compound	case	functional	remark	energy relative to the mean of the two neighbouring charge states (positive if this form is never stable, counting only the hydride at -1) [eV]
amorphous In-Zn-O with In:Zn = 1:2	interstitial H (charge 0; as H on metal; nearest metals Zn at 1.7 Å, Zn at 1.8 Å, In at 2.3 Å, In at 2.7 Å and Zn at 3.5 Å)	DFT-HSE06	not checked against measurements; a learned potential made the glass	2.17